Simulation summary

| Formula | Symmetry | Case | experimental value | Theory | Remark | Result |
|---|---|---|---|---|---|---|
| famatinite-type Cu3AsSe4 | - | substitutional Mg impurity at the As site, 1 in every 4 substituted | - | r2SCAN+rVV10 | doubtful: it includes the strain energy of another functional's geometry | ΔE_sub -2.1 eV |
| ZnHgSe2 (110) | I-42d, #122 | film thickness 4.2 Å | - | HSE | - | average distance from each atom to its closest neighbor 2.443 Å; film thickness measured between the outermost atomic centers 2.727 Å; shortest interatomic distance 2.384 Å |
| Co2TiSi | - | (110) surface slab, approximately 8 Å thick | - | r²SCAN | doubtful | magnetic moment 0.3 μ_B/atom |
| zirconia | Pbcn, #60 | - | ZrO2 (phase not stated): band gap 5.8 eV | HSE | - | calculated band gap 6.0 eV |